{"compound": "α-cristobalite SiO2 (101) with silanol number α_OH = 4.9 nm⁻² (single silanols)", "system": "surface O atom (bonded to Si, and to Sb of the adsorbate; 0.3 Å below the adsorbate-free surface's top heavy atom) beside the adsorbed product of the step O-Sb(OEt)2* + H2S → O-Sb(OEt)(SH)* + EtOH (earlier: Sb(OEt)3 binds at O-H and loses OEt as EtOH), 0.61 nm⁻² coverage", "method": "PBEsol ΔSCF on r2SCAN+rVV10 geometries", "remark": "its lab check passed, but had no case like this; the product may have lower forms; less sure, as electrons probably drifted into a level that the hole pulls down", "core-level O 1s binding energy (from the vacuum level of the adsorbate-free surface, calibrated to one measured line) [eV]": 537.13, "core-level O 1s binding-energy shift (relative to the substrate's own line) [eV]": -0.82}
{"compound": "bare β-Ga2O3(010)", "system": "O atom (in CHO2; bonded to C, and to Ga of the surface; one of 2 alike) of reacted HCOOH (split into CHO2 (on Ga) and H (on O)), coverage 0.73 per nm²", "method": "HSE06 ΔSCF on r2SCAN+rVV10 geometries", "remark": "its lab check passed, but had no case like this; the surface is metastable, as it has a lower form; other products may be lower", "core-level O 1s binding energy (from the vacuum level of the adsorbate-free surface, calibrated to one measured line) [eV]": 538.88, "core-level O 1s binding-energy shift (relative to the substrate's own line) [eV]": 2.59}
{"compound": "fluorinated hexagonal (wurtzite) ZnO(10-10) with a surface F density of 11.9 nm⁻²", "system": "surface O atom (bonded to Mo of the adsorbate; 1.0 Å above the adsorbate-free surface's top heavy atom) beside reacted MoF6 (split into F5MoO (with O from the slab, on Zn) and F (on Zn)), 0.75 nm⁻² coverage", "method": "r2SCAN ΔSCF on r2SCAN+rVV10 geometries", "remark": "its lab check passed, but had no case like this; the surface is metastable, as it has a lower form; other products may be lower; less sure, as electrons probably drifted into a level that the hole pulls down", "core-level O 1s binding energy (from the vacuum level of the adsorbate-free surface, calibrated to one measured line) [eV]": 538.53, "core-level O 1s binding-energy shift (relative to the substrate's own line) [eV]": 1.36, "final-state (screening) part of the O 1s shift (relative to the substrate's own line) [eV]": 0.25}
{"compound": "bare Al(111)", "system": "O atom (bonded to 3 Al of the surface) of reacted W(CO)6 (split into C6O5W (on Al) and O (on Al)), coverage 0.91 per nm²", "method": "r2SCAN ΔSCF on r2SCAN+rVV10 geometries", "remark": "its lab check passed, but had no case like this; other products may be lower", "core-level O 1s binding energy (from the Fermi level, calibrated to one measured line) [eV]": 530.99}
{"compound": "Ir(111), with a quarter layer of O in fcc hollows (2×2)", "system": "O atom (bonded to S) of intact adsorbed SOCl2, coverage 0.98 per nm²", "method": "RPBE ΔSCF on r2SCAN+rVV10 geometries", "remark": "at best metastable, as a reacted form is lower", "core-level O 1s binding energy (from the Fermi level, calibrated to one measured line) [eV]": 530.74}
{"compound": "(2×1)-reconstructed Si(100) surface with each dimer atom capped by one H", "system": "O atom (bonded to Mo, and to Si of the surface) of intact adsorbed MoOCl4, 0.85 nm⁻² coverage", "method": "r2SCAN ΔSCF on r2SCAN+rVV10 geometries", "remark": "its lab check passed, but had no case like this; partly dissociated, with a bond stretched by over 18%; at best metastable, as a reacted form is lower; a bond of the surface opens", "core-level O 1s binding energy (from the vacuum level of the adsorbate-free surface, calibrated to one measured line) [eV]": 535.67}
{"compound": "clean monoclinic HfO2(-111) surface", "system": "surface O atom (bonded to W of the adsorbate; 2.7 Å above the adsorbate-free surface's top heavy atom) beside the adsorbed product of the step WF5* → WF4* + F* (earlier: WF6 dissociates at its bond to F), 0.76 nm⁻² coverage", "method": "r2SCAN ΔSCF on r2SCAN+rVV10 geometries", "remark": "its lab check passed, but had no case like this; the product may have lower forms; less sure, as electrons probably drifted into a level that the hole pulls down", "core-level O 1s binding energy (from the vacuum level of the adsorbate-free surface, calibrated to one measured line) [eV]": 536.78, "core-level O 1s binding-energy shift (relative to the substrate's own line) [eV]": 1.30, "final-state (screening) part of the O 1s shift (relative to the substrate's own line) [eV]": 0.31}
{"compound": "amorphous InGaZnO4 with 6.9 OH per nm²", "system": "surface O atom (bonded to H and In; accepting an H bond from O, donating an H bond to O; level with the adsorbate-free surface's top heavy atom) beside the adsorbed product of the step O-Si(OEt)3* + H2O → O-Si(OH)(OEt)2* + EtOH (earlier: Si(OEt)4 binds at O-H and loses OEt as EtOH), coverage 0.86 per nm²", "method": "HSE06 ΔSCF on r2SCAN+rVV10 geometries", "remark": "its lab check passed, but had no case like this; one small patch, and a learned potential made the glass; the surface is metastable, as it has a lower form; the product may have lower forms", "core-level O 1s binding energy (from the vacuum level of the adsorbate-free surface, calibrated to one measured line) [eV]": 535.39, "core-level O 1s binding-energy shift (relative to the substrate's own line) [eV]": 0.86}
{"compound": "bare (110)-oriented copper surface", "system": "O atom (in OH; bonded to H, and to 2 Cu of the surface) of the adsorbed product of the step H2O → OH* + H* (H2O dissociates at a bond to H), 0.93 nm⁻² coverage", "method": "r2SCAN ΔSCF on r2SCAN+rVV10 geometries", "remark": "the product may have lower forms", "core-level O 1s binding energy (from the Fermi level, calibrated to one measured line) [eV]": 530.45}
{"compound": "chlorinated α-Al2O3(0001) surface with 5.1 nm⁻² terminal Cl and 5.1 nm⁻² bridging OH", "system": "surface O atom (bonded to 2 Al, and to Si of the adsorbate; 2.0 Å below the adsorbate-free surface's top heavy atom) beside the adsorbed product of the step O-H* + SiH(NMe2)3 → O-SiH(NMe2)2* + HNMe2, 0.73 nm⁻² coverage", "method": "HSE06 ΔSCF on r2SCAN+rVV10 geometries", "remark": "its lab check passed, but had no case like this; the product may have lower forms", "core-level O 1s binding energy (from the vacuum level of the adsorbate-free surface, calibrated to one measured line) [eV]": 539.15, "core-level O 1s binding-energy shift (relative to the substrate's own line) [eV]": 1.07}
{"compound": "clean monoclinic ZrO2(-111) surface", "system": "surface O atom (bonded to 2 Zr, and to Si of the adsorbate; 0.1 Å above the adsorbate-free surface's top heavy atom) beside intact adsorbed SiH2Cl2, 0.75 nm⁻² coverage", "method": "PBEsol ΔSCF on r2SCAN+rVV10 geometries", "remark": "its lab check passed, but had no case like this; at best metastable, as a reacted form is lower", "core-level O 1s binding energy (from the vacuum level of the adsorbate-free surface, calibrated to one measured line) [eV]": 535.95, "core-level O 1s binding-energy shift (relative to the substrate's own line) [eV]": 0.61}
{"compound": "Ge(100)-(2×1) with one OH and one H coadsorbed on each dimer in a non-alternating arrangement along the row", "system": "O atom (in HO4Ru; bonded to Ru, and to 2 Ge of the surface) of reacted RuO4 (turned into HO4Ru (with H from the slab, on Ge)), 0.78 nm⁻² coverage", "method": "r2SCAN ΔSCF on r2SCAN+rVV10 geometries", "remark": "its lab check passed, but had no case like this; other products may be lower", "core-level O 1s binding energy (from the vacuum level of the adsorbate-free surface, calibrated to one measured line) [eV]": 535.50}
{"compound": "bare θ-TaN(0001), ending in Ta", "system": "O atom (bonded to 3 Ta of the surface; one of 4 alike) of reacted RuO4 (split into Ru (on Ta) and 4 × O (on Ta)), 1.12 nm⁻² coverage", "method": "r2SCAN ΔSCF on r2SCAN+rVV10 geometries", "remark": "its lab check passed, but had no case like this; the surface is metastable, as it has a lower form; other products may be lower", "core-level O 1s binding energy (from the Fermi level, calibrated to one measured line) [eV]": 530.46}
{"compound": "bare (111)-oriented platinum surface", "system": "O atom (in C5MoO5; bonded to C and Mo) of reacted Mo(CO)6 (split into C5MoO5 (on Pt) and CO (on Pt)), 0.94 nm⁻² coverage", "method": "RPBE ΔSCF on r2SCAN+rVV10 geometries", "remark": "its lab check passed, but had no case like this; other products may be lower", "core-level O 1s binding energy (from the Fermi level, calibrated to one measured line) [eV]": 530.83}
{"compound": "bare TiO2 anatase (101) surface", "system": "surface O atom (bonded to 2 Ti, and to Al of the adsorbate; level with the adsorbate-free surface's top heavy atom) beside intact adsorbed AlCl3, 0.86 nm⁻² coverage", "method": "PBEsol ΔSCF on r2SCAN+rVV10 geometries", "remark": "its lab check passed, but had no case like this", "core-level O 1s binding energy (from the vacuum level of the adsorbate-free surface, calibrated to one measured line) [eV]": 536.29, "core-level O 1s binding-energy shift (relative to the substrate's own line) [eV]": 0.62}
{"compound": "bixbyite (Ia-3) In2O3 with a hydroxylated (111) face carrying bridging OH at an areal density of 3.4 nm⁻²", "system": "surface O atom (bonded to 3 In, and to Hf of the adsorbate; 0.7 Å below the adsorbate-free surface's top heavy atom; one of 2 alike) beside reacted HfCl4 (split into Cl3Hf (on In and O) and Cl (on In)), 0.56 nm⁻² coverage", "method": "HSE06 ΔSCF on r2SCAN+rVV10 geometries", "remark": "its lab check passed, but had no case like this; other products may be lower", "core-level O 1s binding energy (from the vacuum level of the adsorbate-free surface, calibrated to one measured line) [eV]": 534.26, "core-level O 1s binding-energy shift (relative to the substrate's own line) [eV]": 0.43}